* amorphous-phase InGaZnO<sub>4</sub>, O atom (bonded to 1 In, 1 Ga and 1 Zn; 3.10 Å from the defect) at interstitial H (charge -1; as H on metal; nearest metals In at 1.8 Å, In at 1.9 Å, Ga at 3.1 Å, Ga at 3.2 Å and Zn at 3.4 Å): LAK on r2SCAN geometries (remark: such values missed their lab check; a learned potential made the glass; usually not the lowest form at this charge; includes a lasting rearrangement of the glass; the sign means little, as η is near 1) electric quadrupole coupling constant C_Q of the O-17 nucleus 4.79 MHz
* non-crystalline In–Ga–Zn oxide with [In]:[Ga]:[Zn] = 2:1:2, O atom (bonded to 3 In; 3.73 Å from the defect) at interstitial H (charge -1; as a hydroxyl; nearest metals In at 2.6 Å, In at 2.6 Å, Zn at 2.7 Å, Zn at 2.8 Å and Zn at 3.0 Å): HSE06 on r2SCAN geometries (remark: such values missed their lab check; a learned potential made the glass; it may ionize in a larger cell; metals trap two of the electrons, and in HSE06 such forms are almost never as stable as charge +1; includes a lasting rearrangement of the glass) electric quadrupole coupling constant C_Q of the O-17 nucleus 6.39 MHz
* amorphous-phase In<sub>2</sub>O<sub>3</sub>, O atom (bonded to 4 In; 3.17 Å from the defect) (the lower in coupling of 2 such) at an O vacancy (charge +2; the missing O was bonded to 3 In; nearest metals In at 2.2 Å, In at 2.4 Å, In at 2.6 Å, In at 3.2 Å and In at 3.6 Å): LAK on r2SCAN geometries (remark: such values missed their lab check; a learned potential made the glass) electric quadrupole coupling constant C_Q of the O-17 nucleus -3.03 MHz
* amorphous oxide of In and Ga in the atomic ratio 3:1, O atom (bonded to 3 In and 1 Ga; to 3 In without the defect; 3.38 Å from the defect) at an O vacancy (charge +2; the missing O was bonded to 3 In and 1 Ga; nearest metals Ga at 1.9 Å, In at 2.3 Å, In at 2.5 Å, In at 2.5 Å and In at 3.4 Å): r²SCAN (remark: such values missed their lab check; a learned potential made the glass; includes a lasting rearrangement of the glass) electric quadrupole coupling constant C_Q of the O-17 nucleus -1.93 MHz, quadrupolar asymmetry parameter η<sub>Q</sub> 0.39
* non-crystalline In–Ga–Zn oxide with [In]:[Ga]:[Zn] = 3:1:1, O atom (bonded to 2 In and 1 Zn; 3.55 Å from the defect) at interstitial H (charge -1; as H on metal; nearest metals In at 1.9 Å, In at 2.1 Å, In at 2.9 Å, In at 3.2 Å and In at 3.7 Å): r²SCAN (remark: such values missed their lab check; a learned potential made the glass; usually not the lowest form at this charge; includes a lasting rearrangement of the glass) electric quadrupole coupling constant C_Q of the O-17 nucleus 5.14 MHz, quadrupolar asymmetry parameter η<sub>Q</sub> 0.59
* non-crystalline In–Ga–Zn oxide with [In]:[Ga]:[Zn] = 2:1:1, O atom (bonded to 2 In and 1 Ga at 1.87 to 2.23 Å), defect-free quenched configuration #1: LAK on r2SCAN geometries (remark: such values missed their lab check; a learned potential made the glass) electric quadrupole coupling constant C_Q of the O-17 nucleus 3.78 MHz
* non-crystalline In–Ga–Zn oxide with [In]:[Ga]:[Zn] = 1:3:6, O atom (bonded to 1 Ga and 3 Zn at 1.89 to 2.05 Å), defect-free quenched configuration #2: LAK on r2SCAN geometries (remark: such values missed their lab check; a learned potential made the glass) electric quadrupole coupling constant C_Q of the O-17 nucleus -1.78 MHz
* non-crystalline In–Ga–Zn oxide with [In]:[Ga]:[Zn] = 5:1:3, O atom (bonded to 3 In and 1 Ga; 3.39 Å from the defect) at an O vacancy holding two H (charge +2; as one H on metal and a hydroxyl; the missing O was bonded to 3 In and 1 Zn; nearest metals In at 2.1 Å, In at 2.1 Å, In at 2.6 Å, Zn at 2.7 Å and In at 3.6 Å): r²SCAN (remark: such values missed their lab check; a learned potential made the glass; includes a lasting rearrangement of the glass) electric quadrupole coupling constant C_Q of the O-17 nucleus 3.00 MHz, quadrupolar asymmetry parameter η<sub>Q</sub> 0.86